Task: estimate the DD-PBE0 on HSE06 geometries result for copper on the silicon site (CuSi) in zinc-blende Si0.5Ge0.5 (an ordered alloy, charge -2, spin 1/2, about Cs symmetry, nucleus: Ge with 1 Cu at 2.32 Å and 3 Si at 2.37 to 2.42 Å, 3.72 Å from the atom with the most spin, mean of 2 alike) (remark: the isotropic part lacks core polarization).
Answer: isotropic ⁷³Ge hyperfine coupling a -22.8 MHz and axial ⁷³Ge hyperfine coupling b (A∥ = a + 2b) -2.91 MHz